| formula | space group | system | theory | remark | E_surf [J/m^2] |
|---|---|---|---|---|---|
| (11-20)-oriented MnFePdNi surface | P3m1, #156 | 6.4 Å slab | SevenNet-0 (machine-learned potential) | - | 1.5 |
| (100)-oriented TiVO₄ surface | I4₁md, #109 | 9.7 Å slab | MACE-MPA-0 (machine-learned potential) | - | 0.4 |
| (100)-oriented Ti₄CrGa₃ surface | I4/mmm, #139 | 10.7 Å slab | SOGGA | doubtful: it includes the strain energy of another functional's geometry | 2.1 |
| Cd2HgSe2Te | P3m1 | (11-20) surface, 8.8 Å film | DFT-PBEsol | - | 0.2 |
| (110)-oriented Ca₃Mg₄Sc surface | P4/mmm, #123 | 10.7 Å slab | r2SCAN+D3(BJ) | - | 0.8 |
| (010)-oriented Pb₅S₃Te₂ surface | R-3m, #166 | 8.7 Å slab | SOGGA | doubtful: it includes the strain energy of another functional's geometry | 0.3 |
| (100)-oriented In₂GeTe₆ surface | C2/c, #15 | 12.4 Å slab | DFT-HSE06 | doubtful: it includes the strain energy of another functional's geometry | 0.4 |
| (10-10)-oriented Mg₃PtGa₃Ge₂ surface | P-62m, #189 | 17.5 Å slab | MACE-MPA-0 (machine-learned potential) | - | 0.7 |
| (100)-oriented SrRuNiSi₂ surface | I-4m2, #119 | 8.0 Å slab | DFT-r2SCAN | - | 1.5 |
| (11-20)-oriented SrHgPb surface | P6₃mc, #186 | 7.5 Å slab | DFT-HSE06 | doubtful: it includes the strain energy of another functional's geometry | 0.6 |
| (010)-oriented Pt₂AuZn₆ surface | C2/m, #12 | 3.8 Å slab | DFT-HSE06 | doubtful: it includes the strain energy of another functional's geometry | 1.1 |
| (110)-oriented TiVRuSn surface | F-43m, #216 | 11.1 Å slab | r2SCAN+D3(BJ) | - | 2.4 |
| Co4Ni8Cu | C2/m | (100) surface, 3.9 Å film | PET-OMat-S (machine-learned potential) | - | 2.5 |
| (001)-oriented Pt₅Pd₄ surface | Immm, #71 | 17.5 Å slab | MS-PBEl | doubtful: it includes the strain energy of another functional's geometry | 2.0 |
| (001)-oriented Nb₄GeSe₈ surface | F-43m, #216 | 15.6 Å slab | r2SCAN+SOC | doubtful: it includes the strain energy of another functional's geometry | 0.3 |
| (10-10)-oriented Pb₄Cd₂Se₅Te surface | P-3m1, #164 | 3.7 Å slab | PET-OMAD-S (machine-learned potential) | - | 0.4 |